Compound	System	Functional	Remark	Result
compacted SiO$_{2}$ glass	one H2 molecule, transition-state structure in the ring of 10 Si and 10 O forming one cell's limiting constriction, whose centre lies 1.84 Å from the nearest atom of the undistorted network, shortest contact 2.16 Å from guest H to host O	r2SCAN+rVV10	the glass is a bond-switching model	highest harmonic vibrational wavenumber of the guest in the rigid glass 4490 cm⁻¹; 2nd highest harmonic frequency from the guest-only partial Hessian 900 cm⁻¹; 3rd highest harmonic eigenfrequency of the guest with the glass immobilised 610 cm⁻¹; harmonic vibrational frequency of the guest's 4th highest mode with the glass atoms frozen 450 cm⁻¹; harmonic vibrational frequency of the guest's 5th highest mode with the glass atoms frozen 200 cm⁻¹
clean Si$_{0.5}$Ge$_{0.5}$(001)-(2×1) at the in-plane lattice constant of Si (−2.0% strain)	reaction BH3(g) → BH2* + H* (dissociative adsorption; BH2 goes to the Si atom and H to the Ge atom) at the two atoms of one dimer (bare Si and bare Ge), surface cell area 2.36 nm²	r2SCAN+rVV10	one random arrangement of the alloy	transition-state interatomic distance of the B–Si bond made in the reaction 1.97 Å; transition-state interatomic distance of the H–Ge bond made in the reaction 1.58 Å; d(B–H) at the TS (bond cleaved) 1.87 Å; lower bound on the imaginary frequency of the transition state 363 cm⁻¹
CH$_{2}$NH$_{2}$(a) → CH$_{2}$NH(a) + H(a) on NiSi(111)-Ni/Si	-	RPBE//rev-vdW-DF2	not checked against measurements	ΔE of reaction with adsorbates at infinite separation -0.49 eV
gas-phase dissociative electron attachment e⁻ + InCl2(SMe) → InCl(SMe)⁻ + Cl	-	CCSD(T)//ωB97X-D3(BJ)	not checked against measurements	thermochemical threshold at 0 K 0.89 eV
β-Si3N4(0001) with 6.0 NH2 and 6.0 NH per nm²	reaction N-H* + Hf(OMe)4 → N-Hf(OMe)3* + MeOH (first ligand exchange), 1.50 nm² cell	ωB97M-V//r2SCAN+rVV10	not checked against measurements	adsorption energy prior to reaction, negative for binding -1.24 eV; reaction energy after desorption of the gaseous product, relative to the separated reactants 0.11 eV; ΔE$_{rxn}$ from the separated reactants to the separated products, at the most favourable site found -0.53 eV; reaction energy to the adsorbed product state, referenced to the separated reactants, before desorption -0.73 eV; energy of desorption of the gaseous product 0.83 eV
borophosphosilicate glass with three B and two P to 14 Si (modelled as Si28B6P4O75)	reaction P=O + HF → P(F)-OH of one molecule with one P=O bond, at one 1.45 Å bond picked as typical, with the attacked P bonded to O at 1.45, O at 1.57, O at 1.57 and O at 1.58 Å, and the double bond's O to P at 1.45 Å, the 1st of 2 such	r2SCAN+rVV10	this method missed its lab check on reaction energies; the glass is a bond-switching model	overall reaction energy from the free gas molecule and guest-free glass to the product (negative if downhill) -0.23 eV
diamond cubic Si	native Si interstitial (Si$_{i}$), charge +1, spin 1/2, about C3v symmetry, nucleus: Si with 4 Si at 2.35 to 2.36 Å, 5.68 Å from the atom with the most spin, mean of 3 alike	HSE06 hybrid DFT	this charge is never the stable one; the isotropic part lacks core polarization	eigenvalue of A(²⁹Si) closest to zero -17.8 MHz; intermediate-magnitude principal value of the ²⁹Si hyperfine tensor -17.9 MHz; largest-magnitude principal value of the ²⁹Si hyperfine tensor -18.4 MHz
Ag in place of one Ir atom 0.6 Å below the Si-terminated IrSi(011) surface	axes b < a < c	RPBE on rescaled rev-vdW-DF2 geometries	the same calculation in rev-vdW-DF2 missed its lab check on pure metals	Ag-for-Ir substitution energy vs. solid silver and iridium 1.04 eV; seg. energy (ref. like site at depth 3.5 Å, negative favors this site) -0.41 eV
amorphous SiBCN with 8 at.% H (Si$_{28}$B$_{24}$N$_{54}$C$_{8}$H$_{10}$ model)	reaction Si-N + H2 → Si-H + H-N of one molecule with one Si-N bond, at one 1.9 Å bond picked for a low product, with the attacked Si bonded to 3 N and 1 C, and the leaving N to 1 B and 2 Si at angles of 103° and 154° to the bond, at the transition state	r2SCAN+rVV10	the glass is a bond-switching model; other bonds change too	internuclear distance r between the attacked silicon and the leaving nitrogen 2.38 Å; internuclear distance r between the target silicon and the molecule's hydrogen atom that attacks it 2.16 Å; distance of the transferred hydrogen from the incoming molecule's attacking hydrogen 0.76 Å; distance between the leaving-group nitrogen and the transferring hydrogen 2.09 Å
the transition state of the gas-phase reaction MoO2Br2 + SiH3OH → MoO2(OSiH3)Br + HBr	singlet path; second reactant: a molecular model of a lone silanol, in its smallest model; surface modeled: silica	ωB97X-D3(BJ)	-	interatomic distance R(Mo-Br) of the cleaving bond 2.91 Å; Mayer bond order (MBO) of the Mo–Br bond being broken 0.45; interatomic distance R(H-O) of the cleaving bond 1.32 Å; Mayer bond order (MBO) of the H–O bond being broken 0.28; length of the forming Mo–O bond 1.98 Å; Mayer bond order (MBO) of the Mo–O bond being formed 0.60
dissociation of adsorbed RuH$_{2}$(PF$_{3}$)$_{2}$ into adsorbed RuH$_{2}$(PF$_{3}$) and PF$_{3}$ on the Al-terminated RuAl(100) surface	-	harmonic transition-state theory on optB88-vdW//rev-vdW-DF2	the same calculation in rev-vdW-DF2 missed its lab check on barriers; an adsorbate has partly split	log10 k$_{b}$ (s⁻¹ per site, unit coverages) at 300 °C -0.8
AlN(0001), with three F for every four top Al atoms	etch step *AlF2 + HCl(g) → *AlF2-Cl + H (on 1 N) (HCl splitting its H-Cl bond), surface unit cell of 1.00 nm²	r2SCAN+rVV10	the polar slab has an unscreened field; the saddle covers only a later part of the step	difference in zero-point energy between the transition state and the adsorbed state (TS minus adsorbed) -0.05 eV; ZPE correction to the transition-state energy (vs. separated reactants) 0.02 eV
vacancy-compensated Mn-doped Pca2₁ ZrO$_{2}$, Mn on 6.25% of cation sites and vacancies on 3.12% of O sites	fully relaxed, one Zr$_{30}$Mn$_{2}$O$_{62}$ SQS, uniform shift-across (SA) switching path through Pbcm, O passing through the cation planes	DFT-LDA	the same calculation in r2SCAN+rVV10 missed its lab check; real films switch at far lower fields	theoretical intrinsic coercivity from the steepest slope of the polarization-reversal path, forward 14.0 MV/cm; intrinsic coercive field for backward switching, from the steepest slope of the energy path 14.0 MV/cm
SiH$_{2}$Cl* → SiHCl* + H* step on ruthenium/silicon-terminated CsCl-type RuSi(110)	-	harmonic transition-state theory on optB88-vdW//rev-vdW-DF2	the same calculation in rev-vdW-DF2 missed its lab check on barriers	base-10 logarithm of the forward reaction rate constant in s⁻¹ at 200 °C 8.4; base-10 logarithm of the forward reaction rate constant in s⁻¹ at 300 °C 9.3; base-10 logarithm of the forward reaction rate constant in s⁻¹ at 400 °C 10.0; log10 k$_{b}$ (s⁻¹ per site, unit coverages) at 300 °C 10.5
rearranged form of amorphous InGaZnO4 with OH, after replacing 3.4 OH per nm² by Cl	removal of one surface atom as ZnCl2(g), 1.16 nm² cell	RPBE//r2SCAN+rVV10	not checked against measurements; a rebuilt layer, which a real surface needn't reach; an upper bound; one patch of a glass that a learned potential made	energy required for removal at the least strongly held site found, any ligands being taken from the surface 2.44 eV
A-type La$_{2}$O$_{3}$	Si–vacancy complex (Si$_{La}$–V$_{La}$), charge-state-specific ground-state geometry	DD-r2SCAN	not checked against measurements	lowest principal value of the defect elastic dipole, q = -2, Fermi energy at the valence-band maximum (expansion positive) -12.9 eV; intermediate principal double-force moment of the defect (elastic dipole, positive = expansive), charge -2, Fermi level at the top of the valence band -7.6 eV; largest principal value of the elastic dipole tensor in charge state -2 with the Fermi level at the VBM (positive for lattice expansion) 1.1 eV
reaction Al(acac)(CH3)* → Al(CH3)* + acac* on Co(0001)	acac: acetylacetonate	harmonic transition-state theory on r2SCAN+rVV10//rev-vdW-DF2	the same calculation in rev-vdW-DF2 missed its lab check on barriers	base-10 logarithm of the forward reaction rate constant in s⁻¹ at 200 °C 4.0; base-10 logarithm of the forward reaction rate constant in s⁻¹ at 300 °C 5.6; base-10 logarithm of the forward reaction rate constant in s⁻¹ at 400 °C 6.8; log10 k$_{b}$ (s⁻¹ per site, unit coverages) at 300 °C 9.4
RuCp2 adsorbed on Ru(0001) precovered with 1.9 (Cp) per nm²	1.59 nm² surface supercell	rev-vdW-DF2	this method missed its lab check on clean surfaces; it binds differently on the clean surface	shift in adsorption energy vs. the clean surface (positive if weaker) 0.51 eV
wurtzite AlN alloyed with Mg and V at 25% and 12.5% of the cation sites, respectively	stress-free, Al$_{30}$Mg$_{12}$V$_{6}$N$_{48}$ SQS supercell, one configuration, monodomain	HSE06 hybrid DFT	the same calculation in r2SCAN+rVV10 missed its lab check	piezoelectric charge coefficient (d33) 9.5 pm/V; piezoelectric charge coefficient (d31) -3.5 pm/V; piezoelectric charge coefficient (d15) -2.0 pm/V; d33,f piezo coefficient of a clamped thin film (c-axis direction) 6.39 pm/V
two-atom system of uncharged B and Ti in free space	zero of energy at infinitely separated atoms, lowest electronic state obtained	scalar-relativistic r2SCAN	not checked against measurements; r2SCAN's free Ti atom has a configuration that isn't the lowest in CCSD(T)	interatomic potential at 0.6 Å 172.4 eV; interatomic potential at 0.7 Å 99.33 eV; interatomic potential at 0.8 Å 56.29 eV; interatomic potential at 0.9 Å 32.01 eV; interatomic potential at 1 Å 18.26 eV; interatomic potential at 1.1 Å 10.19 eV
fcc Al(111) leads across roughly 10 Å of liquid-quenched TaN	mean of 3 small samples, listed from the bottom up, close-packed rows parallel, the two leads twinned	r2SCAN meta-GGA	this method missed its lab check; a learned potential made the glass; the film is partly ordered; the parted faces rebuild	relaxed work of separation at the weakest rigid cut 1.64 J/m^2
gas-phase reaction AsH2(tBu) + HF → AsH2F + isobutane	-	transition-state theory on r2SCAN-D4//PBE0-D3(BJ)	not checked against measurements; the barrier from the reactants' complex may be much higher	log10 of the reaction frequency per molecule (s⁻¹) in 100 Pa of co-reactant at 200 °C -19.6; log10 of the reaction frequency per molecule (s⁻¹) in 100 Pa of co-reactant at 300 °C -15.6; log10 of the reaction frequency per molecule (s⁻¹) in 100 Pa of co-reactant at 400 °C -12.9
CH$_{2}$NH(ads) → CH$_{2}$(ads) + NH(ads) on Si-terminated t-MoSi$_{2}$(112)	-	rev-vdW-DF2	this method missed its lab check; the surface itself rearranges	transition-state energy relative to the adsorbed reactant 1.37 eV; transition-state energy referenced to the vapour-phase reactant -0.39 eV
the gas-phase dissociative ionization e⁻ + ReBr → Re⁺ + Br + 2 e⁻	-	ωB97M-V//ωB97X-D3(BJ)	not checked against measurements; a ground state's spin is unsure	thermochemical threshold at 0 K 10.28 eV